compound & symmetry & method & theoretical band gap [eV] \\
\hline
monoclinic Pu₄CdO₁₂ & C2/m, No. 12 & r²SCAN & 0.0 \\
triclinic ZnRb₂P₂Se₆ & P1̄, No. 2 & HSE06 & 2.8 \\